Computed values

## calcite-type InBO3 in R-3c, interstitial In
r²SCAN with HSE06 band edges results
remark: further charges may be stable
emission width at 300 K (hole capture at charge +2): 0.72 eV

## InAsS3 in Pnma, F on S's site, site 4c at 0.0 0.25 0.88, in the growth that favours it most
r²SCAN+rVV10 with HSE06 band edges results
remark: further charges may be stable
formation energy with Fermi level at valence band top (charge +1): -0.99 eV

## Ba8In8O19 in Cm
r²SCAN results
formation energy: -2.3 eV/atom

## LaCu4GeP2 in P4/nmm, neutral P vacancy, P-rich
r²SCAN results
formation energy: 1.4 eV

## baddeleyite-type HfO<sub>2</sub>, sulfur-fluorine pair (S<sub>O</sub>–F<sub>i</sub>)
PBE0 results
remark: S_O–F_i can rearrange into a lower defect; F_i can rearrange into a lower defect
binding energy (positive if they attract) (S_O(+2) + F_i(-1) → S_O–F_i(+1)): 1.96 eV
binding energy (positive if they attract) (S_O(0) + F_i(-1) → S_O–F_i(-1)): 0.53 eV

## SmAu2In in Fm-3m, (111) slab, In-terminated, with Au beneath and, on the other side, Au-terminated, with Sm beneath
r²SCAN results
mean surface energy: 1.06 J/m²
mean tensile surface stress averaged over directions: 1.4 N/m

## CaY2Te2Se2 in P2/m, (001) surface, ending in half a plane of Ca over Te, from the bulk band edges
HSE results
ionization energy: 3.8 eV

## CsV(SO<sub>4</sub>)<sub>2</sub> in P-3, #147, (10-10)-oriented surface, outermost layer O, subsurface SO, from the bulk band edges
HSE results
electron affinity: 4.5 eV

## K<sub>2</sub>NdP<sub>2</sub>S<sub>7</sub> in P2<sub>1</sub>/c, #14, (001)-oriented surface, outermost layer S, subsurface S and K, from the bulk band edges
HSE results
remark: 4f levels left out
ionization energy: 6.7 eV

## Mg<sub>2</sub>SeS in P3m1, #156, manganese substituting for magnesium (MnMg), 1b site (1/3, 2/3, 0.48)
r²SCAN with HSE06 band edges results
emission width at 300 K (electron capture at charge +1): 0.37 eV

## Cs<sub>2</sub>LiAl<sub>3</sub>F<sub>12</sub> in R-3m, #166, hydrogen interstitial (H<sub>i</sub>)
r²SCAN with HSE06 band edges results
transition level above valence band (+1/-1): 6.69 eV
transition level below conduction band (+1/-1): 2.93 eV

## Dy<sub>3</sub>InS<sub>6</sub> in Pnnm, #58, (100)-oriented surface, outermost layer S, subsurface half a plane of Dy, DyS and 2 S
r²SCAN results
remark: 4f levels left out
tensile surface stress averaged over directions: 0.0 N/m

## zinc-blende GaAs, cobalt diffusing interstitially, q = +1, unpaired electrons: 2
RPA+ on HSE06's orbitals results
remark: The search reached its limit of time before it had tried every likely hop, so a lower path is likelier than usual
migration barrier (in all three dimensions): 0.58 eV

## Cu<sub>4</sub>Si in I4/m, #87, (110)-oriented surface, outermost layer Cu, subsurface Si
r²SCAN results
work function: 4.2 eV

## β-Ga<sub>2</sub>O<sub>3</sub>, arsenic diffusing interstitially, q = +3
HSE results
remark: this method missed its lab check
migration barrier (along [0 1 0]): 0.82 eV

## Ba<sub>8</sub>ZrTi<sub>7</sub>O<sub>24</sub> in I4mm, #107, (100)-oriented surface, outermost layer Ba<sub>8</sub>O<sub>8</sub>, subsurface ZrTi<sub>7</sub>O<sub>16</sub>, from the bulk band edges
r²SCAN results
ionization energy: 3.1 eV

## Ba<sub>3</sub>V<sub>0.7</sub>Nb<sub>1.3</sub>O<sub>8</sub> in R-3m, #166, random solid solution
r²SCAN results
mean nearest neighbour distances (V–O): 1.71 Å
mean nearest neighbour distances (Nb–O): 1.85 Å

## KTlO in C2/m, #12, (001)-oriented surface, outermost layer K, subsurface O
r²SCAN results
outer atoms move out from slab middle (K): -0.20 Å

## La4Zr3O12 in P1, Cl on O's site, site 1a at 0.66 0.49 0.18
r²SCAN with HSE06 band edges results
emission width at 300 K (hole capture at charge 0): 0.65 eV

## TlCaSeBr in R3m
r²SCAN+rVV10 results
layer step in vacuum level: 1.80 eV
layer thickness between outermost nuclei: 5.07 Å
layer strain when freed: -0.5 %
layer spacing in the crystal: 8.03 Å
shortest contact between layers: 3.75 Å

## Ni<sub>x</sub>Fe<sub>1−x</sub>Ta<sub>2</sub>O<sub>6</sub> (x = 0.75) in P4<sub>2</sub>/mnm, #136, random solid solution
HSE results
calculated band gap: 2.6 eV

## Mg5CoO6 in C2/m, (111) surface, ending in Mg2O2 over MgCoO2, from the bulk band edges
HSE results
ionization energy: 5.2 eV

## BaCaMgSbAs in Cmc2<sub>1</sub>, #36, (100)-oriented surface, outermost layer BaCaMgSbAs, subsurface BaCaMgSbAs, from the bulk band edges
HSE results
ionization energy: 3.9 eV

## K<sub>2</sub>Pb(OH)<sub>6</sub> in R-3, #148, (10-11)-oriented surface, outermost layer H, subsurface O
r²SCAN results
outer atoms move out from slab middle (H): 0.12 Å